Within DFT-r2SCAN, brittle cleavage on a (100) plane containing an interstitial hydrogen layer in Ir (iridium) (space group Fm$\bar{3}$m) (13.54 H per nm² or 1 per primitive cell of the plane, neutral cell, cut between atomic planes 1.92 Å apart) is found to have a change in relaxed cleavage energy per hydrogen atom (energy of segregation from the crystal to the cleaved surface, negative means embrittlement) of -1.89 eV and a relaxed (W$_{sep}$ − W$_{sep}$,pure)/W$_{sep}$,pure of -64.1 %.